{"formula": "ScCoBN(100) slab", "sg": "P4/nmm", "case": "6.6 Å thick film", "xc": "PBEsol", "work function φ [eV]": 4.13}
{"formula": "Sn3ZnO4", "sg": "Amm2", "case": "Ga_Zn (site 1 of 2), 1/4 substitution", "xc": "LDA", "remark": "doubtful: it includes the strain energy of another functional's geometry", "energy of substitution [eV]": 0.07}
{"formula": "LuInTeSe", "sg": "Cm", "xc": "WC", "remark": "doubtful: it includes the strain energy of another functional's geometry", "mixing energy relative to LuInSe2 and LuInTe2 in the R3m structure [meV atom⁻¹]": 22.00}
{"formula": "Ti6NiAs2", "case": "(10-10) film, about 12 Å thick (on the ordered crystal's own axes), with Nb for the outermost Ti", "xc": "r2SCAN", "density of states within about 0.2 eV of the Fermi energy [states/eV per atom]": 0.989}
{"formula": "CsYbI3(100) slab", "sg": "Pnma", "case": "8.6 Å thick film", "xc": "BEEF-vdW", "remark": "doubtful: it includes the strain energy of another functional's geometry", "specific surface energy [J/m^2]": 0.22}
{"formula": "Ba2ScPd4Sb3", "sg": "C222", "case": "Sr_Ba, 1/6 substitution", "xc": "PBEsol", "energy of substitution [eV]": 0.03}
{"formula": "TiSnPt2Se8", "sg": "P-1", "case": "Sb_Se (site 4 of 4), 1/16 substitution", "xc": "r2SCAN", "density of states within about 0.4 eV of the Fermi energy [states/eV per atom]": 0.253}
{"formula": "Ba2As", "sg": "I4/mmm", "case": "Sn_As, 1/10 substitution", "xc": "r2SCAN", "energy of substitution [eV]": 1.19}
{"formula": "CoNiCu3Al5", "sg": "P4mm", "case": "Zn substituting for Al (site 5 of 5), 1 in 20", "xc": "PBEsol", "energy of substitution [eV]": 0.35}
{"formula": "D03 Fe3Ge", "case": "Bi_Ge, 1/8 substitution", "xc": "rMS-RPBEl", "remark": "doubtful: it includes the strain energy of another functional's geometry", "energy of substitution [eV]": 2.58}
{"formula": "Mg3Pb5S8", "sg": "Amm2", "xc": "r2SCAN", "calculated width of the largest electronic gap close to EF [eV]": 1.265, "calculated energy separation between the highest filled and lowest empty states [eV]": 1.265}
{"formula": "Zr3Fe3NiGe2", "sg": "P31m", "case": "Al_Ge, 1/6 substitution", "xc": "HISS", "density of states within about 0.4 eV of the Fermi energy [states/eV per atom]": 0.340, "electron spin polarization in an energy window around EF [%]": -2.71, "total spin magnetic moment of the cell [Bohr magnetons]": 25.98, "maximum site-projected spin moment [Bohr magnetons]": 3.175}
{"formula": "HfZr2TiN4", "sg": "P4mm", "xc": "PET-OMat-S (machine-learned potential)", "arithmetic mean of the Voigt and Reuss shear moduli [GPa]": 136.2, "E_VRH [GPa]": 344.6, "elastic stiffness constant C11 [GPa]": 425.5, "elastic stiffness constant C12 [GPa]": 198.8, "elastic stiffness constant C13 [GPa]": 115.7, "elastic stiffness constant C33 [GPa]": 485.3}
{"formula": "BaRu2O8(110) slab", "sg": "C2/m", "case": "14.1 Å thick film", "xc": "LDA", "calculated band gap [eV]": 0.00}
{"formula": "BaAs3", "sg": "P21/c", "case": "(010) surface, 11.7 Å film", "xc": "SevenNet-0 (machine-learned potential)", "specific surface energy [J/m^2]": 0.27}
{"formula": "Rh2CuSi", "sg": "P4/mmm", "case": "neutral Rh_Cu, 32-site supercell", "xc": "r²SCAN+SOC", "density of states within about 0.4 eV of the Fermi energy [states/eV per atom]": 0.570}
{"formula": "Y3MnAl3Si2", "sg": "P-62m", "xc": "PBEsol", "remark": "not the ground state", "average volume per atom [Å³/atom]": 18.7}
{"formula": "Rb2CdF4", "sg": "I4/mmm", "xc": "PBEsol", "CBM effective mass [m_0]": 0.51}
{"formula": "Pb6S2SeTe3", "sg": "C2", "case": "neutral Te_i, 36-atom supercell, elemental reference states", "xc": "PBEsol", "defect formation energy [eV]": 2.14}
{"formula": "Ba9Ga4", "sg": "I4/m", "xc": "r2SCAN", "density of states within about 0.4 eV of the Fermi energy [states/eV per atom]": 1.080}
{"formula": "ordered BaGa1.5Al0.5", "sg": "Fmmm", "case": "neutral Ba_i, 24-site supercell", "xc": "r2SCAN", "density of states within about 0.4 eV of the Fermi energy [states/eV per atom]": 0.483}
{"formula": "SmRh2Si2", "sg": "Fmmm", "xc": "HSE06", "remark": "doubtful", "density of states within about 0.4 eV of the Fermi energy [states/eV per atom]": 0.319, "electron spin polarization in an energy window around EF [%]": 1.15}
{"formula": "Be6NiZn", "sg": "R-3m", "case": "(11-20) surface, 7.3 Å film", "xc": "r2SCAN", "specific surface energy [J/m^2]": 1.76}
{"formula": "VNi12Sb3", "sg": "P4/mmm", "xc": "PBEsol", "elastic stiffness constant C33 [GPa]": 274.5, "elastic stiffness constant C44 [GPa]": 83.86, "Poisson's ratio νH in the Hill approximation": 0.330}
{"formula": "Nb5Ir4Pd", "sg": "P4/mmm", "xc": "SevenNet-0 (machine-learned potential)", "bulk modulus K [GPa]": 232}
{"formula": "WCo5(10-10) slab", "sg": "P-62m", "case": "15.1 Å thick film", "xc": "PBEsol+DMFT", "largest long-lived d-shell local moment in the paramagnetic state [Bohr magnetons]": 0.915, "largest instantaneous d-shell moment m_inst [Bohr magnetons]": 1.623, "effective mass enhancement": 1.956}
{"formula": "monoclinic In2Ge2O7", "xc": "SCAN", "calculated width of the largest electronic gap close to EF [eV]": 2.657, "calculated energy separation between the highest filled and lowest empty states [eV]": 2.657, "experimental value": "band gap 4.43 eV"}
{"formula": "HfNb11", "sg": "Cmmm", "case": "(010) surface, 7.0 Å film", "xc": "r²SCAN+SOC", "work function φ [eV]": 4.69}
{"formula": "LaFeIn5", "sg": "P4/mmm", "case": "neutral H_i, 28-site supercell", "xc": "HSE06", "remark": "not the ground state", "density of states within about 0.4 eV of the Fermi energy [states/eV per atom]": 0.374, "electron spin polarization in an energy window around EF [%]": -4.16, "total spin magnetic moment of the cell [Bohr magnetons]": 9.256, "maximum site-projected spin moment [Bohr magnetons]": 2.884}
{"formula": "Bi2GeO5", "sg": "Cm", "case": "As substituting for O (site 3 of 4), 1 in 20", "xc": "LDA", "total spin magnetic moment of the cell [Bohr magnetons]": 1, "maximum site-projected spin moment [Bohr magnetons]": 0.765}
{"formula": "Rb2CaBr4", "sg": "C2/m", "case": "Te_Br (next to 2 Ca), 1/20 substitution", "xc": "PBEsol", "remark": "doubtful: two programs disagree under PBEsol", "maximum site-projected spin moment [Bohr magnetons]": 0.579}
{"formula": "SnGe3S2TeSe", "sg": "Cm", "xc": "PET-OMat-S (machine-learned potential)", "average volume per atom [Å³/atom]": 24.9}